DFT results

With r2SCAN+rVV10+SOC, we obtain for a (010)-oriented surface of Ta5Mo (space group Cmmm) (t_film = 20.8 Å) a density of states N(E) averaged over approximately EF ± 0.2 eV of 1.139 states/eV per atom.